First-principles data

tantalum at the Σ5 (310)[001] symmetric tilt grain boundary in fcc copper, X_Cu substitutional at the GB, distance to GB plane 1.6 Å, one X atom per 0.81 nm²
functional: r2SCAN
remark: this method missed its lab check
segregation energy from a substitutional site in bulk Cu (negative if bound): -0.35 eV